Compound; Space group; System; Theory; Result
Ir3Ru; Imm2, no. 44; -; r2SCAN+SOC; density of states N(E) averaged over approximately EF ± 0.4 eV 1.054 states/eV per atom
W2ZnO4; Fd-3m; -; GGA-PBEsol; density of states N(E) averaged over approximately EF ± 0.4 eV 0.388 states/eV per atom
Ni2PbO4; Fd-3m, no. 227; -; DFT-LDA; "density of states N(E) averaged over approximately EF ± 0.4 eV 0.581 states/eV per atom; spin polarization P close to the Fermi level 24.36 %; max. atomic spin moment ms 1.064 Bohr magnetons"
Sn2Pb5Si; R3m, no. 160; -; DFT-LDA; density of states N(E) averaged over approximately EF ± 0.4 eV 0.233 states/eV per atom
ordered Ca4Sn0.5Ge0.5P; I4/mmm, no. 139; -; LDA (VWN); density of states N(E) averaged over approximately EF ± 0.4 eV 0.418 states/eV per atom
TaNb2Au6In3; Cmmm, no. 65; -; optB88-vdW; density of states N(E) averaged over approximately EF ± 0.4 eV 0.469 states/eV per atom
Sr2PdPtSn6; Amm2, no. 38; -; LAK; density of states N(E) averaged over approximately EF ± 0.4 eV 0.320 states/eV per atom
HfNbTa2Ge2; Cmcm, no. 63; at a pressure of 5 GPa; GGA-PBEsol; density of states N(E) averaged over approximately EF ± 0.4 eV 0.464 states/eV per atom